## NiSi in Pnma, randomly placed Cu atoms on Ni sites, 3.1 per 100 lattice sites, or 6% of the Ni sites
r2SCAN on PBEsol geometries results
Fermi-level DOS per atom: 0.26 states/(eV atom)

## cobalt disilicide in Fm-3m, No. 225, Ni randomly substituted for Co, defect-to-lattice-site ratio 25.1:100, corresponding to 75% of the cobalt positions
r2SCAN on PBEsol geometries results
Fermi-level DOS per atom: 0.17 states/(eV atom)